Calculated properties

Sc2InSe (space group R3m) | MS1 | formation energy: -1.00 eV/atom